DFT results

Crystal, Space group, Case, Method, Remark, Result
Al6P5As, "C2, no. 5", -, HSE, -, volume 20.9 Å³ per atom
α′-Ag3In, "Pm-3m, no. 221", "Lu_Ag center, 1/24 substitution", r2SCAN+SOC, doubtful, substitution energy -0.72 eV
molybdenum gallium carbide Mo2Ga2C, "P63/mmc, no. 194", "Si_Mo center, 1/16 substitution", r²SCAN, -, density of states within about 0.4 eV of the Fermi level 0.419 states/eV per atom
Pd3Bi2S2, C2/m, -, GGA-PBEsol, -, density of states within about 0.4 eV of the Fermi level 0.337 states/eV per atom
hafnium titanium telluride HfTiTe4, "P2/m, no. 10", "Ta_Hf center, 1/4 substitution", r2SCAN+rVV10, -, density of states within about 0.4 eV of the Fermi level 0.454 states/eV per atom
intermetallic Pd2Au4In3, "C2/c, no. 15", "(001) slab, thickness t = 10.2 Å", HSE, doubtful: it includes the strain energy of another functional's geometry, surface energy 0.81 J/m²
intermetallic Pt2Cu, "Cmcm, no. 63", "(010) slab, thickness t = 11.5 Å", r2SCAN+SOC, -, work function 5.27 eV
intermetallic Ag9Cu, "Pmmm, no. 47", "(110) slab, thickness t = 4.6 Å", HSE, -, work function 4.54 eV